Simulation summary

* TiGeO3 in R-3: a photovoltaic cell's simulation (drift-diffusion, with HSE06's gap and AMSET on r²SCAN's bands) PCE under the lamp 3.46 %, fill factor under lamp illumination 77 %, short-circuit photocurrent normalised to incident optical power from the lamp 56 mA/W, open-circuit voltage (VOC) under the lamp 0.80 V
* Ca3GaAs3 in Pnma: a photovoltaic cell's simulation (drift-diffusion, with HSE06's gap and AMSET on r²SCAN's bands) PCE under the lamp 1.23 %, fill factor under lamp illumination 39 %, short-circuit photocurrent normalised to incident optical power from the lamp 307 mA/W, open-circuit voltage (VOC) under the lamp 0.10 V
* anti-K2NiF4-type Ca4As2O: a photovoltaic cell's simulation (drift-diffusion, with HSE06's gap and AMSET on r²SCAN's bands) PCE under the lamp 11.54 %, fill factor under lamp illumination 80 %, short-circuit photocurrent normalised to incident optical power from the lamp 158 mA/W, open-circuit voltage (VOC) under the lamp 0.92 V
* Sc2TeSe2 in Immm: a photovoltaic cell's simulation (drift-diffusion, with HSE06's gap and AMSET on r²SCAN's bands) PCE under the lamp 5.88 %, fill factor under lamp illumination 66 %, short-circuit photocurrent normalised to incident optical power from the lamp 221 mA/W, open-circuit voltage (VOC) under the lamp 0.40 V
* Ba2SiSe4 in P21/m: a photovoltaic cell's simulation (drift-diffusion, with HSE06's gap and AMSET on r²SCAN's bands) PCE under the lamp 0 %